crystal	space group	method	remark	AgInO2–AgAlO2 mixing energy (P63/mmc endmembers as reference) [meV per atom]
trigonal Ag2AlInO4 (silver aluminum indium oxide)	P-31m	HSEsol	doubtful: it includes the strain energy of another functional's geometry	42.33